We ran r²SCAN on an O vacancy in a stack of amorphous HfO2 and amorphous SiO2 between TiN(001) electrodes with 1.7 more O per nm² (4.1 Å from the electrode's outer plane at interface 2 (with the amorphous SiO2), in the amorphous SiO2, at a site bonded to 2 Si, 8.6×10¹³ per cm²) (remark: one site in one model; only its sign was checked against measurements) and found that its change in n-type Schottky barrier height, ΔSBH_n (positive with rising EWF) is 0.10 eV.

We ran harmonic transition-state theory on optB88-vdW//rev-vdW-DF2 on the decomposition of surface-bound SiH2Cl to surface-bound SiH2 and chlorine adatom on Mo(321) (remark: the same calculation in rev-vdW-DF2 missed its lab check on barriers; further bonds break past the saddle) and found that its log10 of the forward rate coefficient in s⁻¹ at 200 °C is 11.2, its log10 of the forward rate coefficient in s⁻¹ at 300 °C is 11.4, its log10 of the forward rate coefficient in s⁻¹ at 400 °C is 11.6 and its base-10 logarithm of the per-site reverse rate constant in s⁻¹ at 300 °C and unit coverages is 1.5.

When an O atom (bonded to 1 Si at 1.65 Å and 2 Zn at 2.05 to 2.09 Å; bonded to the added Si; 1.5 Å into the amorphous InGaZn4O7 from the interface) at Si on Zn's site with added H (charge +3; 2.3 Å into the amorphous InGaZn4O7 from the interface) in a stack of amorphous Al2O3 film on amorphous InGaZn4O7 is calculated with r2SCAN ΔSCF on HSE06 geometries (remark: atoms' shifts narrowly missed their lab check; one small model of the interface; includes a wider rearrangement of the stack), the defect-induced shift in the O 1s binding energy of the same atom is 1.99 eV.

When electron-impact dissociative attachment of OsO3F2 gas forming OsO2F2 and O⁻ is calculated with ωB97M-V//ωB97X-D3(BJ) (remark: not checked against measurements; far from the other functionals), the E_th (thermochemical, 0 K) is 1.57 eV.

We ran r2SCAN+rVV10//rev-vdW-DF2 on the decomposition of surface-bound C2H5 to surface-bound C2H4 and hydrogen adatom on W(110) (remark: the same calculation in rev-vdW-DF2 missed its lab check) and found that its activation energy (E_a) relative to the adsorbed reactant state is 0.26 eV.

We ran scalar-relativistic r2SCAN on the platinum–mercury neutral-atom pair in isolation (lowest electronic state found, positive when Hg carries the partial positive charge) and found that its dipole moment function μ(R) at R = 0.45 Å is 0.27 D, its dipole moment function μ(R) at R = 0.5 Å is 0.57 D, its dipole moment function μ(R) at R = 0.6 Å is 0.62 D, its dipole moment function μ(R) at R = 0.7 Å is 0.67 D, its dipole moment function μ(R) at R = 0.8 Å is 0.57 D and its dipole moment function μ(R) at R = 0.9 Å is 0.23 D.

When the gas-phase electron-impact dissociative ionization ReO3 + e⁻ → O⁺ + ReO2 + 2e⁻ is calculated with r2SCAN-D4//ωB97X-D3(BJ) (remark: not checked against measurements), the E_th (thermochemical, 0 K) is 20.50 eV.

We ran GGA-PBEsol on polar orthorhombic (Pca21) HfO2 with Cd on 6.25% of the cation sites and compensating vacancies on 3.12% of the O sites (cell and ions relaxed to zero stress, single Hf30Cd2O62 SQS cell) (remark: not checked against measurements) and found that its Hill-averaged bulk modulus is 206 GPa and its Hill average of the shear modulus, μ_H is 98 GPa.

When CaTiO3 perovskite (orthorhombic Pnma, zero stress) is calculated with r2SCAN+rVV10 (remark: not checked against measurements), the O weight at the valence band maximum (VBM) is 0.96, the Ti character of the CBM is 0.94 and the O character of the CBM is 0.05.

We ran PBEsol on r2SCAN geometries on the recoil ejection of Br from the surface of initially adsorbate-free Cu(111) slab with Br added at an areal density of 9.1 nm⁻² (Br recoil perpendicular to and away from the surface, outermost site, 1 Br–Cu surface bond, cell area 0.66 nm², 0 K) (remark: the same calculation in r2SCAN missed its lab check on differences between elements' cohesive energies) and found that its E_removal (neutral Br to infinite separation, unrelaxed) is 2.56 eV.

We ran rev-vdW-DF2 on a 3-atom rhodium cluster on the α-cristobalite SiO2(101) surface functionalized with 4.9 Si-CH3 groups/nm² (lowest-lying isomer found, unreacted with the support) (remark: the same calculation in r2SCAN+rVV10 missed its lab check; rests on an intact structure that is metastable against reacting with the surface) and found that its E/atom above the bulk metal is 3.43 eV and its E_b/n relative to isolated gas-phase atoms (positive = bound) is 2.68 eV.

When a shorted capacitor of tetragonal (P4mm) PbZr0.5Ti0.5O3 (001) between Al(001) electrodes (17 cation planes thick, ending in PbO, ordered alloy, fcc Al strained to fit the film, abrupt single-domain model, planes counted from the interface that the polarization points away from) is calculated with r2SCAN+rVV10 (remark: not checked against measurements; an electrode reconstructed), the mean QTAIM charge of the cations in cation plane 7 is 1.40 e, the mean QTAIM charge of the cations in cation plane 8 is 2.46 e, the mean QTAIM charge of the cations in cation plane 9 is 1.40 e, the mean QTAIM charge of the cations in cation plane 10 is 2.46 e, the mean QTAIM charge of the cations in cation plane 11 is 1.40 e and the mean QTAIM charge of the cations in cation plane 12 is 2.46 e.